Simulation summary

RPBE//rev-vdW-DF2 gives the reaction RhCp(CO)2(g) + AlI3(g) + 1/2 H2(g) → RhAl(s) + CpH(g) + 2 CO(g) + 3/2 I2(g) (remark: this method missed its lab check, putting depositions too far uphill) a reaction energy (electronic) of 2.01 eV, a reaction free energy ΔG(T = 200 °C, pi = 1 bar for each gas) of 0.73 eV, a reaction free energy ΔG(T = 300 °C, pi = 1 bar for each gas) of 0.48 eV and a reaction free energy ΔG(T = 400 °C, pi = 1 bar for each gas) of 0.23 eV. r²SCAN+rVV10 predicts that one NO molecule in amorphous organosilicate dielectric (SiCOH) averaging 0.33 methyl groups per silicon atom (simulated as Si₃₀C₁₀O₅₅H₃₀) (at the bottleneck of one simulation cell, centered 2.06 Å from the nearest atom of the unperturbed glass, shortest guest–host contact N···H 2.42 Å) (remark: the glass is a bond-switching model; the search can miss sites where the gas takes an electron or reacts; the gas only turns or shifts at the saddle; the top is approximate, as no saddle converged) has a distance covered in the barrier-crossing hop of 0.7 Å and a maximum displacement of any glass atom between the initial and final states of the hop of 0.8 Å. rev-vdW-DF2//r²SCAN+rVV10 predicts that the etch step *RuO + *F → RuOF(g) (the Ru is an adatom, and takes F from the terrace) on Ru(0001) bearing 8.9 terrace F per nm² (1.01 nm² slab cell) (remark: not checked against measurements; a structure isn't fully relaxed; its electronic state is in doubt) has an Ea from the initial state of the path of 0.03 eV and a reverse barrier from the adsorbed products of 1.17 eV. r²SCAN+rVV10 predicts that the band of the bend of SiH bonded to Ge and two Si (the higher in wavenumber of 2 such; one mode per cell) at the reacting site before the step H* + Cl* → HCl(g) (at the two atoms of one dimer (Si-H and Ge-Cl)) on (2×1)-reconstructed Si(001) with all other surface sites left bare (2.4 nm² per periodic cell) has a band position (harmonic approximation) of 623 cm-1 and a harmonic wavenumber after deuteration (H → D) of 458 cm-1. LAK gives In₃Ir (#136) (after r2SCAN structural relaxation) a specific Sharvin conductance, (001) plane of 0.162 ×10¹⁵ S/m², a specific Sharvin conductance, (100) plane of 0.139 ×10¹⁵ S/m², a specific Sharvin conductance, (110) plane of 0.134 ×10¹⁵ S/m², a specific Sharvin conductance, (101) plane of 0.144 ×10¹⁵ S/m² and a specific Sharvin conductance, (111) plane of 0.143 ×10¹⁵ S/m². transition-state theory with Eckart tunneling on r²SCAN-D4//ωB97X-D3(BJ) gives gas-phase ligand exchange between AlCl₃ and SiH(CH₃)₃ to form AlHCl₂ and SiCl(CH₃)₃ (remark: not checked against measurements) a decadic logarithm of the reaction rate constant in cm³ per molecule per second at 100 °C in the high-pressure limit of -19.4, a decadic logarithm of the reaction rate constant in cm³ per molecule per second at 200 °C in the high-pressure limit of -18.3, a decadic logarithm of the reaction rate constant in cm³ per molecule per second at 300 °C in the high-pressure limit of -17.6 and a decadic logarithm of the reaction rate constant in cm³ per molecule per second at 400 °C in the high-pressure limit of -17.1. binary-encounter-Bethe (BEB) theory on Hartree-Fock orbitals with an ωB97M-V threshold gives gaseous MoO2Cl(OMe) (name: chloro(methoxo)dioxomolybdenum) (remark: not checked against measurements; Hartree-Fock's electronic state may differ from DFT's) a peak electron-impact total ionization cross section (TICS) of 12.9 Å² and an incident electron energy at maximum ionization cross section of 90 eV. HSE06-D3(BJ)//r²SCAN+rVV10 predicts that the reaction O-H* + HfCp(NMe2)3 → O-Hf(C5H5)(NMe2)2* + HNMe2 (HfCp(NMe2)3 = (cyclopentadienyl)tris(dimethylamido)hafnium) at a full inhibitor layer of methanesulfonic acid (bound by MeSO3H + OH* → CH3SO3* + H2O; 3.4 per nm²) on a-SiO₂ with an OH site density of 4.1 sites/nm² (in-plane cell area 1.45 nm²) (remark: not checked against measurements; from a constrained structure, not a true saddle; one patch of a glass that a learned potential made; the slab has a lower form) has a transition-state energy relative to the separated reactants of 1.56 eV, an energy barrier with respect to the adsorbed state of 2.41 eV and a ΔETS, inhibited minus uninhibited surface, each at its best site of 3.23 eV.